Q: What does r2SCAN give for Eu$_2$O$_2$Te [I4/mmm, #139]?
A: The average Bader volume of Eu is 17.5 Å³, the average Bader volume of O is 13.5 Å³ and the average Bader volume of Te is 43.8 Å³.